Calculated properties

According to PBEsol, the C54 Al2Ru (010) surface (8.0 Å thick film) (remark: doubtful) has a work function of 4.81 eV.